DFT results

formula	case	method	remark	result
amorphous InGaZnO4 of low density (4.75 g/cm³)	In atom (bonded to 5 O at 2.10 to 2.21 Å), defect-free, quenched sample 4	LAK on r2SCAN geometries	such values missed their lab check, which had only other elements; a learned potential made the glass	¹¹⁵In quadrupolar coupling constant C_Q -172 MHz
bare palladium (111) facet	etch step CCl4(g) → CCl3 (on 2 Pd) + Cl (on 3 Pd), where the CCl3 is held only through its Cl, with no bond from its C to the surface (CCl4 breaking its C-Cl bond), cell area 1.05 nm²	RPBE//r2SCAN+rVV10	not checked against measurements; a barrierless path may exist; a far lower form of the product probably exists; its electronic state is in doubt	reverse activation energy 0.11 eV